Computed values

XeF2 adsorbed on Mo(110), with half a layer of O in threefold hollows (2×1), coverage 0.89 per nm², reacted: split into Xe (unbound) and 2 × F (on Mo), 2 Xe-F bonds opened by vdW-DF2 → shortest bond length between an F atom of the adsorbate and an Mo atom of the surface 2.16 Å